Computed values

Formula  Space group  System  Functional  Remark  Result
interstitially incorporated Ag in amorphous WSi2  -  relaxation started from the biggest holes in the network, averaged over sites  RPBE on r2SCAN geometries  not checked against measurements; a learned potential made the glass  solution energy relative to bulk Ag 0.74 eV
titanium nitride  #225  substitutional Si impurity at the N site (SiN), element-rich limits at μi = μi(pure element) or where a vacancy formation energy reaches zero, other compounds neglected  PBEsol on r2SCAN geometries  not checked against measurements  defect formation energy of dissolved Si, Ti-rich chemical potentials, bulk Si reference 3.98 eV; defect formation energy of dissolved Si, N-rich chemical potentials, bulk Si reference 6.51 eV
Ir  Fm-3m  Br trapped at a vacancy, Br next to 12 Ir, including the vacancy's formation, Br taken from HBr with release of H2  r2SCAN+rVV10 on rescaled r2SCAN geometries  not checked against measurements  E_sol (no ZPE) 5.22 eV; heat of solution with the ZPE correction calculated in r2SCAN 5.21 eV
SiO2 with an amorphous structure  -  one Xe atom, site of lowest insertion energy in one supercell, nearest atom of the unperturbed glass 3.54 Å from its center, tightest contact Xe–O 3.58 Å  r2SCAN on r2SCAN+rVV10 geometries  not checked against measurements; a learned potential made the glass  E_sol (vs. free gas, < 0 if bound) -0.12 eV
silver  #225  F interstitial (F_i), lowest-energy site, F coordinated by 6 Ag, relative to gas-phase F2  PBEsol on rescaled r2SCAN geometries  not checked against measurements  E_sol (no ZPE) -0.62 eV; heat of solution with the ZPE correction calculated in r2SCAN -0.60 eV
TiB2  P6/mmm  interstitial Si  r²SCAN  not checked against measurements; may not be converged with the cell's size; it pushes an atom of B off its site  solution energy of Si relative to bulk Si 8.54 eV
interstitially incorporated Rb in amorphous Si3N4  -  total charge +1, EF halfway between the band edges, sample mean over cells with the metal at each cell's lowest-energy site  PBEsol on r2SCAN geometries  not checked against measurements; a learned potential made the glass; the guest binds to a flaw of the glass in some cells; the glass settled further in some cells  solution energy relative to bulk Rb -0.26 eV; E_sol (ref. free Rb atom) -1.09 eV
AlN with an amorphous structure  -  one He atom, site of lowest insertion energy in one supercell, nearest atom of the unperturbed glass 2.09 Å from its center, tightest contact He–Al 2.13 Å  PBE0-D3(BJ) on r2SCAN+rVV10 geometries  not checked against measurements; a learned potential made the glass  E_sol (vs. free gas, < 0 if bound) 0.59 eV
titanium trialuminide  #139  F interstitial (F_i), most stable position, F coordination: 2 Al + 1 Ti, F precursor: HF, by-product: H2  RPBE on rescaled r2SCAN geometries  not checked against measurements  E_sol (no ZPE) 1.72 eV; heat of solution with the ZPE correction calculated in r2SCAN 1.67 eV
interstitially incorporated Cu in amorphous MgSiO3  -  total charge +1, EF halfway between the band edges, sample mean over cells with the metal at each cell's lowest-energy site  r²SCAN  not checked against measurements; a learned potential made the glass; the glass settled further in some cells  solution energy relative to bulk Cu 0.82 eV; E_sol (ref. free Cu atom) -3.08 eV
a-C:H with a hydrogen content of 36 at.% (simulation cell C96H54)  -  one He atom, site of lowest insertion energy in one supercell, nearest atom of the unperturbed glass 2.48 Å from its center, tightest contact He–H 2.50 Å  r2SCAN on r2SCAN+rVV10 geometries  not checked against measurements; the glass is a bond-switching model  E_sol (vs. free gas, < 0 if bound) 0.03 eV
amorphous porous organosilicate (SiCOH) with a 2:3 molar ratio of methyl groups to silicon (Si27C18O45H54 structural model)  -  one H2 molecule, energetically preferred site in one glass model, centered 2.7 Å from the nearest atom of the unperturbed network, closest approach H–H at 2.56 Å  r2SCAN on r2SCAN+rVV10 geometries  not checked against measurements; the glass is a bond-switching model  E_sol (vs. free gas, < 0 if bound) -0.02 eV
hydrogenated amorphous silicon carbonitride (a-SiCN:H, 21 at.% H, Si46N32C26H28 cell)  -  one NO molecule, site of lowest insertion energy in one supercell, nearest atom of the unperturbed glass 2.41 Å from its center, tightest contact N–H 2.19 Å  PBE0-D3(BJ) on r2SCAN+rVV10 geometries  not checked against measurements; the glass is a bond-switching model; the search can miss sites where the gas takes an electron or reacts; for the intact gas, which may also react with the glass  E_sol (vs. free gas, < 0 if bound) -0.30 eV
nickel monosilicide  #62  B interstitial (B_i), most stable position, B coordination: 4 Si + 6 Ni, B precursor: B2H6, by-product: H2  RPBE on rescaled r2SCAN geometries  not checked against measurements  E_sol (no ZPE) 2.14 eV; heat of solution with the ZPE correction calculated in r2SCAN 1.80 eV
hydrogen-free a-SiOC containing 9 at.% carbon (Si42C10O64 cell)  -  one Kr atom, site of lowest insertion energy in one supercell, nearest atom of the unperturbed glass 3.48 Å from its center, tightest contact Kr–O 3.49 Å  rev-vdW-DF2 on r2SCAN+rVV10 geometries  not checked against measurements; the glass is a bond-switching model  E_sol (vs. free gas, < 0 if bound) -0.35 eV
Si32C16O48H32 supercell representing OSG (SiCOH) with one CH2 bridge per three oxygen bridges  -  one Ne atom, site of lowest insertion energy in one supercell, nearest atom of the unperturbed glass 2.75 Å from its center, tightest contact Ne–H 2.76 Å  rev-vdW-DF2 on r2SCAN+rVV10 geometries  not checked against measurements; the glass is a bond-switching model  E_sol (vs. free gas, < 0 if bound) -0.07 eV